First-principles data

According to r2SCAN+rVV10, the band of the antisymmetric C-H stretch of CH3 bonded to N (the higher in wavenumber of 2 such; 5 modes per cell) at the reacting site after the step O-H* + Mo(NMe2)4 → O-Mo(NMe2)3* + HNMe2 on SiO2(101) (α-cristobalite, 4.9 single silanols/nm²) (lateral cell size 1.6 nm²) (remark: such values missed their lab check in r2SCAN+rVV10; the product may have lower forms) has a lowest harmonic frequency in the band of 3088 1/cm and a position of the band's highest-lying mode in the harmonic approximation of 3117 1/cm. According to HSE06 on r2SCAN geometries, an In atom (bonded to 6 O; to 5 O without the defect; 3.02 Å from the defect) at interstitial H (charge -1; as a hydroxyl; nearest metals Ga at 2.5 Å, In at 2.7 Å, In at 3.0 Å, Ga at 3.1 Å and Zn at 3.1 Å) in amorphous phase of In-Ga-Zn-O with 1:2:1 cation stoichiometry (remark: such values missed their lab check, which had only other elements; a learned potential made the glass; it may ionize in a larger cell; metals trap two of the electrons, and in HSE06 such forms are almost never as stable as charge +1) has a QCC C_Q for In-115 of -320 MHz. At the HSE06 on r2SCAN geometries level, an In atom (bonded to 5 O; to 6 O without the defect; 2.57 Å from the defect) at an O vacancy (charge 0; the missing O was bonded to 3 In and 1 Ga; nearest metals In at 1.5 Å, In at 2.4 Å, Ga at 2.5 Å, In at 2.6 Å and In at 2.8 Å) in amorphous In-Ga oxide (In:Ga = 3:1) (remark: such values missed their lab check, which had only other elements; a learned potential made the glass; it may ionize in a larger cell; includes a lasting rearrangement of the glass) shows a QCC C_Q for In-115 of 225 MHz. According to r2SCAN, Br at the Σ3 (112)[1-10] symmetric tilt grain boundary of bcc Mo (most compressed Mo substitutional site, solute coverage 1/0.73 nm⁻²) (remark: this method missed its lab check) has a solute segregation energy, referenced to a substitutional site in bulk Mo (negative values favour segregation) of -0.11 eV. According to DD-PBE0 on HSE06 geometries, the B–Ge complex (B_Si–Ge_Si) in beta-Si3N4 (charge 0, spin 1/2, about Cs symmetry, nucleus: Si with 4 N at 1.73 to 1.76 Å, 3.22 Å from the atom with the most spin, mean of 2 alike) has a Voronoi spin population of the atom of 0.000 electrons. At the RPBE//rev-vdW-DF2 level, CH3OH* → CH2OH* + H* on Ru(0001) with 1.9 nm⁻² of preadsorbed 1,3-cyclohexadiene (1.59 nm² cell, chd: 1,3-cyclohexadiene) (remark: the clean surface's cell may differ in width) shows an E_TS(covered) − E_TS(clean), both relative to the gas phase of 0.36 eV. At the binary-encounter-Bethe (BEB) theory on Hartree-Fock orbitals with an ωB97M-V threshold level, gaseous Se(OiPr)2 (name: diisopropoxoselenium) (remark: not checked against measurements) shows an electron energy E_max at peak ionization cross section of 78 eV. At the ωB97X-D3(BJ) level, the TS of the protolysis TaH(CH3O)4(g) + H2(g) → TaH2(CH3O)3(g) + CH3OH(g) (on the S = 0 spin surface) shows a magnitude of the imaginary vibrational frequency of 1152 1/cm, a r_Ta–H (extra reactant–reactant bond) of 2.04 Å, a Mayer bond order (MBO) of the additional Ta–H bond linking the reactants of 0.22 and a Hirshfeld group charge Q of the atoms originating from the first reactant of 0.00 e. According to r2SCAN + T-matrix and Boltzmann transport, a Co interstitial defect in zinc-blende GaAs (q = +1, 2 unpaired spins, without phonon-carrier scattering) (remark: this method missed its lab check on dopants that give free carriers; the defect's scattering is probably a little low; leaves out scattering by the defect's spin or reorientation) has a phonon thermal conductivity at 300 K and a defect density of 1 × 10¹⁷ cm⁻³ of 42.6 W/mK, a lattice thermal conductivity κ_L (300 K, 1e18 defects/cm³) of 42.4 W/mK, a lattice thermal conductivity (LTC) with 1 × 10^19 defects/cm^3 at T = 300 K of 40.7 W/mK, a lattice heat conductivity for 1 × 10²⁰ defects per cubic centimetre at 300 K of 31.2 W/mK and a phonon thermal conductivity at 300 K and a defect density of 1 × 10²¹ cm⁻³ of 15.2 W/mK. According to CCSD(T)//ωB97X-D3(BJ), the gas-phase oxidative addition IrCp + H2O → IrHCp(OH) (remark: the same calculation in ωB97M-V missed its lab check on transition metals' reaction enthalpies; strong spin-orbit coupling is left out) has a ΔH_rxn at 298 K of -286.2 kJ mol⁻¹. At the r2SCAN level, an O atom (bonded to 1 In and 2 Ga; 2.69 Å from the defect) at an O vacancy holding one H (charge -1; as H on metal; the missing O was bonded to 1 In and 2 Ga; nearest metals Ga at 1.6 Å, Ga at 2.0 Å, In at 2.2 Å, Ga at 3.3 Å and Ga at 3.3 Å) in amorphous In-Ga oxide (In:Ga = 1:5) (remark: not checked against measurements; a learned potential made the glass; metals trap two of the electrons, and in HSE06 such forms are almost never as stable as charge +1; without the cell's charged background, about 0.2 eV higher per unit of positive charge; with the core hole its sign may differ) shows an initial-state ΔBE(O 1s) vs. the O mean in the defect-free film of -0.56 eV and an initial-state O 1s core-level shift (CLS) from the same atom's binding energy in the pristine structure of 0.00 eV. According to RPBE//r2SCAN+rVV10, the reaction Zn* + F* + Hacac(g) → Zn(acac)* + HF(g) at a top Zn atom (originally bonded to 5 F) on ZnF2(101) (lateral cell area of 1.32 nm²) (remark: not checked against measurements) has a ΔE_uptake of the ligand of 0.29 eV. According to DD-r2SCAN + one-dimensional multiphonon theory with HSE06 coupling, a Pt dopant on a Ge site in rutile GeO2 (spin magnetic moments of 1 and 0 μB in charge states +1 and 0, respectively) (remark: from an extrapolated curve; such values missed their lab check badly, and real capture can be far faster) has a hole-capture cross section of the 0 charge state at 300 K, direct multiphonon process of 7e-15 cm². According to transition-state theory with Eckart tunneling on ωB97M-V//ωB97X-D3(BJ), the gas-phase ligand exchange Al(CH3CH(CH3)O)(CH3)2 + SiCl(CH3)3 → Al(CH3)2Cl + Si(CH3)3(OCH(CH3)2) (remark: not checked against measurements; overstated, as the saddle lies below the reactants) has a decadic logarithm of the reaction rate constant in cm³ per molecule per second at 100 °C in the high-pressure limit of -15.4, a decadic logarithm of the reaction rate constant in cm³ per molecule per second at 200 °C in the high-pressure limit of -15.7, a decadic logarithm of the reaction rate constant in cm³ per molecule per second at 300 °C in the high-pressure limit of -15.9 and a decadic logarithm of the reaction rate constant in cm³ per molecule per second at 400 °C in the high-pressure limit of -16.0. At the LDA level, 1L AgAlP2Se6 (CuInP2S6 prototype) (without the polar distortion, at its own equilibrium lattice) (remark: not checked against measurements; it has no polar well) shows a total energy referenced to the polar configuration of 0.0 meV per 10-atom cell. At the ωB97M-V//ωB97X-D3(BJ) level, the gas-phase ion-pair formation e⁻ + CrCp(NH2) → CrCp⁺ + NH2⁻ + e⁻ (remark: not checked against measurements) shows a thermochemical onset at 0 K of 9.28 eV.